Computed values

We ran r2SCAN meta-GGA on As_i in Al7ScN8 (space group Cm, #8) (ordered alloy) and found that its distance from the As atom to its nearest neighbour, N (charge +5) is 1.79 Å, its distance from the As atom to its nearest neighbour, N (charge +3) is 1.83 Å, its distance from the As atom to its nearest neighbour, N (charge +1) is 1.75 Å, its distance from the As atom to its nearest neighbour, N (charge 0) is 1.81 Å and its distance from the As atom to its nearest neighbour, N (charge -1) is 1.91 Å.
When As_i in sinoite (Si2ON2) is calculated with HSE06 hybrid DFT, the distance from the As atom to its nearest neighbour, N (charge +3) is 2.07 Å, the distance from the As atom to its nearest neighbour, O (charge +2) is 2.04 Å, the distance from the As atom to its nearest neighbour, O (charge +1) is 2.20 Å, the distance from the As atom to its nearest neighbour, O (charge 0) is 2.10 Å, the distance from the As atom to its nearest neighbour, O (charge -1) is 2.14 Å and the distance from the As atom to its nearest neighbour, Si (charge -3) is 2.21 Å.
When As_i in AlN is calculated with HSE06 hybrid DFT (remark: this charge state isn't settled), the distance from the As atom to its nearest neighbour, N (charge +3) is 1.85 Å, the distance from the As atom to its nearest neighbour, N (charge 0) is 1.79 Å and the distance from the As atom to its nearest neighbour, N (charge -1) is 1.87 Å.
When As_In in InN is calculated with DD-RSH-CAM, the distance from the As atom to its nearest neighbour, N (charge +2) is 1.85 Å and the displacement of the As atom from the lattice site (charge +2) is 0.01 Å.
We ran r2SCAN meta-GGA on As_N in Al7InN8 (space group Cm, #8) (atomically ordered alloy, substitution at the 2a Wyckoff site, 4 neighbouring Al atoms, average site–Al distance 1.94 Å) and found that its distance from the As atom to its nearest neighbour, N (charge +6) is 1.85 Å, its displacement of the As atom from the lattice site (charge +6) is 1.42 Å, its distance from the As atom to its nearest neighbour, Al (charge +1) is 2.30 Å, its displacement of the As atom from the lattice site (charge +1) is 0.07 Å, its distance from the As atom to its nearest neighbour, Al (charge 0) is 2.27 Å and its displacement of the As atom from the lattice site (charge 0) is 0.09 Å.
We ran r2SCAN meta-GGA on As_i in Al7BN8 (space group Cm, #8) (ordered alloy) and found that its distance from the As atom to its nearest neighbour, N (charge +3) is 1.82 Å, its distance from the As atom to its nearest neighbour, N (charge +2) is 1.90 Å, its distance from the As atom to its nearest neighbour, B (charge +1) is 1.94 Å, its distance from the As atom to its nearest neighbour, B (charge 0) is 1.88 Å, its distance from the As atom to its nearest neighbour, B (charge -1) is 1.90 Å and its distance from the As atom to its nearest neighbour, B (charge -2) is 1.84 Å.
We ran HSE06 hybrid DFT on As_i in GaN and found that its distance from the As atom to its nearest neighbour, N (charge +3) is 1.78 Å, its distance from the As atom to its nearest neighbour, N (charge +1) is 1.86 Å, its distance from the As atom to its nearest neighbour, N (charge 0) is 1.76 Å and its distance from the As atom to its nearest neighbour, N (charge -1) is 1.83 Å.
When As_Al in Al3YN4 (space group Cm, #8) (atomically ordered alloy, substitution at the 2a Wyckoff site, 4 neighbouring N atoms, average site–N distance 1.96 Å) is calculated with r2SCAN meta-GGA, the distance from the As atom to its nearest neighbour, N (charge +2) is 1.82 Å, the displacement of the As atom from the lattice site (charge +2) is 0.12 Å, the distance from the As atom to its nearest neighbour, N (charge 0) is 1.89 Å, the displacement of the As atom from the lattice site (charge 0) is 0.23 Å, the distance from the As atom to its nearest neighbour, N (charge -2) is 2.09 Å and the displacement of the As atom from the lattice site (charge -2) is 0.51 Å.
We ran DD-RSH-CAM on As on C's site in Si2CN4 (space group Aea2) (remark: this charge state isn't settled) and found that its distance from the As atom to its nearest neighbour, N (charge -3) is 1.69 Å and its displacement of the As atom from the lattice site (charge -3) is 0.93 Å.
We ran DD-RSH-CAM on As_N in α-Si3N4 (6c site, 3-fold coordinated by silicon, average site–Si distance 1.73 Å) (remark: this charge state isn't settled) and found that its distance from the As atom to its nearest neighbour, N (charge +4) is 2.14 Å, its displacement of the As atom from the lattice site (charge +4) is 1.93 Å, its distance from the As atom to its nearest neighbour, N (charge +2) is 2.08 Å, its displacement of the As atom from the lattice site (charge +2) is 1.04 Å, its distance from the As atom to its nearest neighbour, Si (charge +1) is 2.17 Å and its displacement of the As atom from the lattice site (charge +1) is 0.60 Å.
When As_N in Ta3N5 (space group Cmcm, #63) (8f Wyckoff site, 4 Ta neighbours, mean distance 2.12 Å) is calculated with DD-RSH-CAM (remark: this charge state isn't settled), the distance from the As atom to its nearest neighbour, N (charge +6) is 1.82 Å, the displacement of the As atom from the lattice site (charge +6) is 2.46 Å, the distance from the As atom to its nearest neighbour, N (charge +5) is 1.84 Å, the displacement of the As atom from the lattice site (charge +5) is 2.19 Å, the distance from the As atom to its nearest neighbour, N (charge +4) is 1.89 Å and the displacement of the As atom from the lattice site (charge +4) is 2.12 Å.
We ran HSE06 hybrid DFT on As_B in h-BN and found that its distance from the As atom to its nearest neighbour, N (charge +2) is 1.71 Å, its displacement of the As atom from the lattice site (charge +2) is 0.84 Å, its distance from the As atom to its nearest neighbour, N (charge +1) is 1.74 Å, its displacement of the As atom from the lattice site (charge +1) is 0.72 Å, its distance from the As atom to its nearest neighbour, N (charge 0) is 1.81 Å and its displacement of the As atom from the lattice site (charge 0) is 0.74 Å.
We ran DD-RSH-CAM on As_Ga in Al7GaN8 (space group Cm, #8) (ordered alloy) and found that its distance from the As atom to its nearest neighbour, N (charge +2) is 1.81 Å, its displacement of the As atom from the lattice site (charge +2) is 0.00 Å, its distance from the As atom to its nearest neighbour, N (charge 0) is 1.89 Å, its displacement of the As atom from the lattice site (charge 0) is 0.02 Å, its distance from the As atom to its nearest neighbour, N (charge -2) is 1.97 Å and its displacement of the As atom from the lattice site (charge -2) is 0.51 Å.